Formula, Space group, Case, Theory, Result
La2Ni8AlGa, "P-6m2, #187", +4.5% [1-100]/[0001] shear strain, DFT (PBEsol), mean nearest-neighbour distance 2.466 Å; min. Ga–1NN distance 2.376 Å; maximum first-shell bond length around gallium 2.500 Å
Si2N2O, Cmc21, "+1% uniaxial strain along [001], other dimensions held", DFT (PBE), mean nearest-neighbour distance 1.680 Å; min. O–1NN distance 1.640 Å; maximum first-shell bond length around oxygen 1.640 Å
SnGe3S2Se2, "Pm, #6", "ε_biax = +1.6% in the (001) plane, all other strains zero", rev-vdW-DF2, mean nearest-neighbour distance 2.536 Å; min. Sn–1NN distance 2.653 Å; maximum first-shell bond length around tin 2.771 Å
HfN (hafnium nitride), "Fm-3m, #225", keeping the TiN lattice, DFT (PBEsol), mean nearest-neighbour distance 2.102 Å; mean distance d_avg of the 6 nearest atoms from the Hf site 2.102 Å
Hf2Zr3CN4, "R-3m, #166", "ε_biax = +1% in the (0001) plane, all other strains zero", r2SCAN meta-GGA, mean nearest-neighbour distance 2.300 Å; min. N–1NN distance 2.295 Å; maximum first-shell bond length around nitrogen 2.321 Å
CdI2 (cadmium iodide), -, "free-standing 2D crystal, both in-plane lattice constants changed by +1%", DFT (PBEsol), mean nearest-neighbour distance 2.985 Å; vertical height h between the lowest and highest atoms 3.373 Å; min. Cd–1NN distance 2.985 Å; maximum first-shell bond length around cadmium 2.985 Å
wurtzite InN, P63mc, "+3% uniaxial strain along [0001], other dimensions held", DFT (PBE), mean nearest-neighbour distance 2.202 Å; min. In–1NN distance 2.202 Å; maximum first-shell bond length around indium 2.228 Å
MnFe2Co4Ni5, "Pmmm, #47", "uniaxial [001] strain of +3.6%, laterally clamped", DFT (PBEsol), mean nearest-neighbour distance 2.471 Å; min. Fe–1NN distance 2.471 Å; maximum first-shell bond length around iron 2.504 Å
La2LuScO6, "Pm, #6", keeping the La2LuYO6 lattice, DFT (PBEsol), mean nearest-neighbour distance 2.197 Å; mean distance d_avg of the 7 nearest atoms from the Sc site 2.324 Å
GaAlN2O8, C2, "+1.6% biaxial strain in the (001) plane, other dimensions held", DFT (PBE), mean nearest-neighbour distance 1.459 Å; min. Ga–1NN distance 1.874 Å; maximum first-shell bond length around gallium 1.931 Å
Rb2SeBr6, "Fm-3m, #225", keeping the K2SeBr6 lattice, DFT (PBEsol), mean nearest-neighbour distance 2.808 Å; mean distance d_avg of the 12 nearest atoms from the Rb site 3.661 Å
rutile SnO2, P42/mnm, +1.2% shear strain between [001] and [100], DFT (PBEsol), mean nearest-neighbour distance 2.067 Å; min. Sn–1NN distance 2.067 Å; maximum first-shell bond length around tin 2.078 Å